Compound & Symmetry & System & Theory & Remark & Result \\
\hline
α-GaN & - & Be$_{i}$-P$_{N}$ associate & HSE06 & the host may rearrange around P_N–Be_i(0) & total magnetic moment in charge state 0 0 μB \\
Ga$_{2}$BaGe$_{2}$O$_{8}$ & P2$_{1}$/c & O$_{i}$ & r²SCAN with HSE06 band edges & - & zero-phonon transition energy for hole capture by the q = -1 defect 2.94 eV; relaxation energy for hole capture in charge state -1 2.40 eV \\
zinc-blende GaAs & F-43m & interstitial H next to interstitial H & HSE06 & - & total magnetic moment in charge state 0 0 μB \\
ZrBaO$_{3}$ & R$\bar{3}$c & V$_{O}$ & r²SCAN with HSE06 band edges & further charges may be stable & no. of unpaired e⁻ (charge +2) 0.00; no. of unpaired e⁻ (charge +1) 1; no. of unpaired e⁻ (charge 0) 0.00 \\
Na3AsS3 & P213 & interstitial As & r²SCAN with HSE06 band edges & - & 0–0 transition energy for electron capture starting from charge state +1 1.83 eV; Franck–Condon shift for electron capture at charge +1 1.40 eV \\
WS1.778Se0.222 & P63/mmc & random alloy & HSE06 & - & calculated E$_{g}$ 1.57 eV \\
C$_{10}$H$_{16}$Cl$_{4}$CuN$_{2}$ & P1 & - & r²SCAN+rVV10 & - & atomic volume 10.8 Å³/atom \\
α-Al2O3 & R-3c & Ga on Al's site next to interstitial Cu & HSE06 & - & E$_{b}$ (Ga$_{Al}^{0}$ + Cu$_{i}^{3+}$ → (Ga$_{Al}$-Cu$_{i}$)$^{3+}$, isolated defects minus complex) 0.13 eV; E$_{b}$ (Ga$_{Al}^{0}$ + Cu$_{i}^{2+}$ → (Ga$_{Al}$-Cu$_{i}$)$^{2+}$, isolated defects minus complex) 0.07 eV; E$_{b}$ (Ga$_{Al}^{0}$ + Cu$_{i}^{+}$ → (Ga$_{Al}$-Cu$_{i}$)$^{+}$, isolated defects minus complex) 0.07 eV \\
C$_{7}$H$_{9}$BrCuN & C2/c & (110) surface, terminated by half a layer of H over H (out of CH), CH (out of C$_{2}$H), H, H, half a layer of C, C, C (out of C$_{2}$H), C (out of CH), 3 H, C, half a layer of H and C, from the bulk band edges & HSE06 & - & EA 1.47 eV \\
ScSbSe$_{3}$ & P2$_{1}$/m & Sc$_{Sb}$, under the most favorable growth conditions for the defect & r²SCAN+rVV10 with HSE06 band edges & - & energy of defect formation with the Fermi level at the gap centre 0.23 eV \\
AlFe$_{2}$O$_{4}$ spinel & Fd$\bar{3}$m & (111) surface, terminated by half a layer of Fe over 4 O & r2SCAN & - & μ$_{loc}$ (topmost Fe atoms) 3.25 μB \\
Mg$_{3}$SrSiN$_{4}$ & I4$_{1}$/a & Mg$_{Sr}$, under the most favorable growth conditions for the defect & r²SCAN with HSE06 band edges & - & E$_{f}$(q = 0, E$_{F}$ = E$_{VBM}$) 1.27 eV; E$_{f}$(q = -1, E$_{F}$ = E$_{VBM}$) 4.86 eV; E$_{f}$(q = -2, E$_{F}$ = E$_{VBM}$) 8.89 eV \\